Simulation summary

compound; functional; remark; result
Zn diffusing along the Σ7 (321) grain boundary with symmetric tilt about [-111] in face-centred cubic Al; RPBE; the same calculation in r2SCAN missed its lab check; "total activation energy for diffusion along [-111] 0.78 eV; total activation energy for diffusion along [1-45] 0.86 eV; activation energy in the easiest direction minus the bulk value -0.39 eV; lowest grain-boundary diffusion activation energy relative to bulk, including the segregation energy -0.57 eV"
O diffusion in fcc Rh (bulk); PBEsol; the same calculation in r2SCAN missed its lab check; Arrhenius activation energy for diffusion, including any point-defect formation term 1.48 eV
grain boundary diffusion of Zn along the Σ5 (310)[001] symmetric tilt grain boundary in fcc Cu; PBEsol; "the same calculation in r2SCAN missed its lab check; may depend on the cell's width"; "total activation energy for diffusion along [1-30] 1.13 eV; activation energy in the easiest direction minus the bulk value -1.20 eV; lowest grain-boundary diffusion activation energy relative to bulk, including the segregation energy -1.40 eV"
Cu diffusion in bulk hcp Ru; RPBE; the same calculation in r2SCAN missed its lab check; Arrhenius activation energy for diffusion, including any point-defect formation term 4.43 eV